Computed values

Crystal & Symmetry & System & Method & Result \\
\hline
D024 TiPt3 & P63/mmc, hexagonal & Sb replacing Pt (site 1 of 2), 1/24 substitution & HSE06 & density of states within about 0.4 eV of the Fermi energy 0.360 states/eV per atom \\
Nb5MoC3N3 & P3m1, trigonal & neutral C-on-N antisite defect (site 1 of 3), calculated in a cell of 48 atoms & GAM & density of states within about 0.4 eV of the Fermi energy 0.403 states/eV per atom \\
UPTe & I4/mmm, tetragonal & As replacing P, 1/10 substitution & PBEsol & density of states within about 0.4 eV of the Fermi energy 2.021 states/eV per atom; spin polarization near the Fermi level 64.29 %; total spin moment m_s of the cell 15.28 μ_B; largest single-site spin moment (m_max) 1.399 μ_B \\
LaCuZnGa2 & I-4m2 & Co substituting for Cu, 1 in 5 & HSEsol & density of states within about 0.4 eV of the Fermi energy 0.334 states/eV per atom; spin polarization near the Fermi level -1.18 %; total spin moment m_s of the cell 1.801 μ_B; largest single-site spin moment (m_max) 1.984 μ_B \\